Calculated properties

r2SCAN+rVV10 gives NaBiO2 (C2/c) a bulk modulus of 54 GPa.
DFT (r2SCAN) gives CoFe$_{4}$V (#123) a volume of 11.8 Å3/atom.
DFT (r2SCAN) predicts that the (001) surface of Sr4V4O11 (C2) has a γ$_{surf}$ of 0.99 J/m^2.
r2SCAN+rVV10 predicts that hexagonal Sm3CuSiS7 (P63) (remark: 4f moments left out) has a magnetization M of 0.00 μB per atom.